Computed values

Q: What does PBEsol give for FeGe2 [I4/mcm] (+2.4% biaxial strain in the (110) plane) (remark: without LO-TO splitting)?
A: The maximum zone-center phonon frequency (no LO-TO splitting) is 283 cm-1.